DFT results

- As1 In1, Li dopant on an In site (LiIn), q = -2, defect density 1×10²⁰ cm⁻³, without phonon-carrier scattering: r²SCAN + T-matrix and Boltzmann transport (remark: this method missed its lab check on dopants that give free carriers; the defect's scattering is probably a little low; the change in the bonds probably reaches beyond the atoms calculated; the host's gap nearly or wholly closes in this functional) decrease in the lattice contribution to the thermal conductivity at 300 K 48 %, increase in inverse thermal conductivity at 300 K 38 m K/kW
- 3C-SiC (F$\bar{4}$3m), Cl dopant on a C site (ClC), q = +1, defect density 1×10²⁰ cm⁻³, without phonon-carrier scattering: HSE06 (partly with r²SCAN force constants) + T-matrix and Boltzmann transport (remark: the same calculation in r2SCAN missed its lab check on dopants that give free carriers; the defect's scattering is probably a little low; may not be converged in the phonon mesh; from a small supercell, whose images affect the defect strongly) decrease in the lattice contribution to the thermal conductivity at 300 K 55 %, increase in inverse thermal conductivity at 300 K 2.2 m K/kW
- alpha-Ga$_{2}$O$_{3}$, Mo dopant on a Ga site (MoGa), defect charge +3, conc. 1E20 cm-3, w/o free-carrier scattering, directional avg.: PBEsol (partly with r²SCAN force constants) + T-matrix and Boltzmann transport (remark: the same calculation in r2SCAN missed its lab check on dopants that give free carriers; the defect's scattering is probably a little low; the change in the bonds probably reaches beyond the atoms calculated) decrease in the lattice contribution to the thermal conductivity at 300 K 18 %, increase in inverse thermal conductivity at 300 K 15 m K/kW
- diamond (C), B interstitial (B$_\text{i}$), q = +1, defect density 1×10²⁰ cm⁻³, without phonon-carrier scattering: HSE06 (partly with r²SCAN force constants) + T-matrix and Boltzmann transport (remark: the same calculation in r2SCAN missed its lab check on dopants that give free carriers; from a small supercell, whose images affect the defect strongly) decrease in the lattice contribution to the thermal conductivity at 300 K 77 %, increase in inverse thermal conductivity at 300 K 1.3 m K/kW
- BN (F-43m), vacancy on N's site, charge +3, no free-carrier scattering, 1e20 defects/cm³: r²SCAN + T-matrix and Boltzmann transport (remark: this method missed its lab check on dopants that give free carriers; the defect's scattering is probably a little low; a lower structure may have been missed; this charge state may not be the stable one) decrease in the lattice contribution to the thermal conductivity at 300 K 59 %, increase in inverse thermal conductivity at 300 K 1.8 m K/kW
- zinc-blende AlP, Be dopant on an Al site (BeAl), q = -1, defect density 1×10²⁰ cm⁻³, without phonon-carrier scattering: HSE06 (partly with r²SCAN force constants) + T-matrix and Boltzmann transport (remark: the same calculation in r2SCAN missed its lab check on dopants that give free carriers; the defect's scattering is probably a little low) decrease in the lattice contribution to the thermal conductivity at 300 K 22 %, increase in inverse thermal conductivity at 300 K 2.7 m K/kW
- Ge, H substitutional (HGe), charge state -3, off-site H (interstitial–vacancy-like), free-carrier scattering neglected, defect concentration 1×10²⁰ cm⁻³: r²SCAN + T-matrix and Boltzmann transport (remark: this method missed its lab check on dopants that give free carriers; rough, as its electronic state depends on the k-points; rough, as an atom is too loosely held to be harmonic; sensitive to a small gap between the defect's levels) decrease in the lattice contribution to the thermal conductivity at 300 K 65 %, increase in inverse thermal conductivity at 300 K 31 m K/kW
- Al1 N1, Ta dopant on an Al site (TaAl), defect charge +2, conc. 1E20 cm-3, w/o free-carrier scattering, directional avg.: PBEsol (partly with r²SCAN force constants) + T-matrix and Boltzmann transport (remark: the same calculation in r2SCAN missed its lab check on dopants that give free carriers; the defect's scattering is probably a little low) decrease in the lattice contribution to the thermal conductivity at 300 K 70 %, increase in inverse thermal conductivity at 300 K 7.3 m K/kW
- diamond cubic Si (Fd-3m), Ru on Si's site, neutral, 1e20 defects/cm³: r²SCAN + T-matrix and Boltzmann transport (remark: this method missed its lab check) decrease in the lattice contribution to the thermal conductivity at 300 K 51 %, increase in inverse thermal conductivity at 300 K 6.4 m K/kW
- As1 Ga1, Zn dopant on a Ga site (ZnGa), q = -1, defect density 1×10²⁰ cm⁻³, without phonon-carrier scattering: r²SCAN + T-matrix and Boltzmann transport (remark: this method missed its lab check on dopants that give free carriers; the defect's scattering is probably a little low; the change in the bonds probably reaches beyond the atoms calculated) decrease in the lattice contribution to the thermal conductivity at 300 K 9.3 %, increase in inverse thermal conductivity at 300 K 2.4 m K/kW
- Ga1 N1, Cd dopant on a Ga site (CdGa), defect charge -1, conc. 1E20 cm-3, w/o free-carrier scattering, directional avg.: PBEsol (partly with r²SCAN force constants) + T-matrix and Boltzmann transport (remark: the same calculation in r2SCAN missed its lab check on dopants that give free carriers; the defect's scattering is probably a little low) decrease in the lattice contribution to the thermal conductivity at 300 K 48 %, increase in inverse thermal conductivity at 300 K 4.0 m K/kW
- MgO (Fm-3m), Sb on Mg's site, charge +1, no free-carrier scattering, 1e20 defects/cm³: PBEsol (partly with r²SCAN force constants) + T-matrix and Boltzmann transport (remark: the same calculation in r2SCAN missed its lab check on dopants that give free carriers; the defect's scattering is probably a little low) decrease in the lattice contribution to the thermal conductivity at 300 K 34 %, increase in inverse thermal conductivity at 300 K 9.3 m K/kW
- α-Al$_{2}$O$_{3}$, Ca dopant on an Al site (CaAl), defect charge -1, conc. 1E20 cm-3, w/o free-carrier scattering, directional avg.: r²SCAN + T-matrix and Boltzmann transport (remark: this method missed its lab check on dopants that give free carriers; the defect's scattering is probably a little low) decrease in the lattice contribution to the thermal conductivity at 300 K 20 %, increase in inverse thermal conductivity at 300 K 6.4 m K/kW
- O1 Zn1, Be dopant on a Zn site (BeZn), neutral defects, 1 × 10²⁰ cm⁻³, directionally averaged: HSE06 (partly with r²SCAN force constants) + T-matrix and Boltzmann transport (remark: the same calculation in r2SCAN missed its lab check) decrease in the lattice contribution to the thermal conductivity at 300 K 18 %, increase in inverse thermal conductivity at 300 K 4.1 m K/kW
- zinc-blende AlAs (F-43m), Sn on As's site, charge -1, no free-carrier scattering, 1e20 defects/cm³: PBEsol (partly with r²SCAN force constants) + T-matrix and Boltzmann transport (remark: the same calculation in r2SCAN missed its lab check on dopants that give free carriers; the defect's scattering is probably a little low) decrease in the lattice contribution to the thermal conductivity at 300 K 49 %, increase in inverse thermal conductivity at 300 K 13 m K/kW
- zinc-blende GaP (F-43m), B on Ga's site, neutral, 1e20 defects/cm³: HSE06 (partly with r²SCAN force constants) + T-matrix and Boltzmann transport (remark: the same calculation in r2SCAN missed its lab check) decrease in the lattice contribution to the thermal conductivity at 300 K 44 %, increase in inverse thermal conductivity at 300 K 6.9 m K/kW
- bixbyite In$_{2}$O$_{3}$ (Ia$\bar{3}$), Al dopant on an In site (AlIn), In site with S$_{6}$ symmetry, neutral charge state, defect concentration 1 × 10²⁰ cm⁻³: r²SCAN + T-matrix and Boltzmann transport (remark: this method missed its lab check) decrease in the lattice contribution to the thermal conductivity at 300 K 5.9 %, increase in inverse thermal conductivity at 300 K 4.7 m K/kW
- ZnInGaO4 (R3m), Au on In's site, ordered model, charge +2, no free-carrier scattering, 1e20 defects/cm³, averaged over directions: HSE06 (partly with r²SCAN force constants) + T-matrix and Boltzmann transport (remark: the same calculation in r2SCAN missed its lab check on dopants that give free carriers; the defect's scattering is probably a little low; the change in the bonds probably reaches beyond the atoms calculated; the real, disordered material conducts heat much less well; probably a little high, from the phonon mesh) decrease in the lattice contribution to the thermal conductivity at 300 K 17 %, increase in inverse thermal conductivity at 300 K 7.8 m K/kW
- cubic BAs (F-43m), Ni on B's site, charge -1, 2 unpaired electrons, no free-carrier scattering, 1e20 defects/cm³: PBEsol (partly with r²SCAN force constants) + T-matrix and Boltzmann transport (remark: the same calculation in r2SCAN missed its lab check on dopants that give free carriers; leaves out scattering by the defect's spin or reorientation; from a small supercell, whose images affect the defect strongly; sensitive to a small gap between the defect's levels) decrease in the lattice contribution to the thermal conductivity at 300 K 93 %, increase in inverse thermal conductivity at 300 K 10 m K/kW
- c-BP, Ta dopant on a B site (TaB), off-centre Ta configuration, q = +2, n$_{def}$ = 1 × 10^20 cm^-3, phonon–electron scattering omitted: r²SCAN + T-matrix and Boltzmann transport (remark: this method missed its lab check on dopants that give free carriers) decrease in the lattice contribution to the thermal conductivity at 300 K 79 %, increase in inverse thermal conductivity at 300 K 8.2 m K/kW
- β-Si$_{3}$N$_{4}$ (P6$_{3}$/m), vacancy on N's site, site: N 2c (3-fold axis), charge state: +1, 1E20 defects/cc, w/o free-carrier scattering, directional avg.: PBEsol (partly with r²SCAN force constants) + T-matrix and Boltzmann transport (remark: the same calculation in r2SCAN missed its lab check on dopants that give free carriers; the defect's scattering is probably a little low; this method makes the pure crystal's conductivity far too high; a defect's relative effect may be much too large; a lower structure may have been missed; this charge state may not be the stable one) decrease in the lattice contribution to the thermal conductivity at 300 K 46 %
- zinc-blende Ge$_{0.5}$Si$_{0.5}$ (F$\bar{4}$3m), Ni dopant on a Ge site (NiGe), ordered cell, neutral defect density 1e20 cm⁻³: r²SCAN + T-matrix and Boltzmann transport (remark: this method missed its lab check; rough, as its electronic state depends on the k-points; the real, disordered material conducts heat much less well) decrease in the lattice contribution to the thermal conductivity at 300 K 81 %, increase in inverse thermal conductivity at 300 K 33 m K/kW
- rutile GeO2 (P42/mnm), F on O's site, charge +1, no free-carrier scattering, 1e20 defects/cm³, averaged over directions: HSE06 (partly with r²SCAN force constants) + T-matrix and Boltzmann transport (remark: the same calculation in r2SCAN missed its lab check on dopants that give free carriers; the defect's scattering is probably a little low) decrease in the lattice contribution to the thermal conductivity at 300 K 8.5 %, increase in inverse thermal conductivity at 300 K 1.8 m K/kW
- rutile SnO$_{2}$, Si dopant on a Sn site (SiSn), neutral defects, 1 × 10²⁰ cm⁻³, directionally averaged: HSE06 (partly with r²SCAN force constants) + T-matrix and Boltzmann transport (remark: the same calculation in r2SCAN missed its lab check) decrease in the lattice contribution to the thermal conductivity at 300 K 18 %, increase in inverse thermal conductivity at 300 K 4.7 m K/kW
- Ga1 Sb1, Mg dopant on a Ga site (MgGa), q = -1, defect density 1×10²⁰ cm⁻³, without phonon-carrier scattering: HSE06 (partly with r²SCAN force constants) + T-matrix and Boltzmann transport (remark: the same calculation in r2SCAN missed its lab check on dopants that give free carriers; the defect's scattering is probably a little low) decrease in the lattice contribution to the thermal conductivity at 300 K 38 %, increase in inverse thermal conductivity at 300 K 15 m K/kW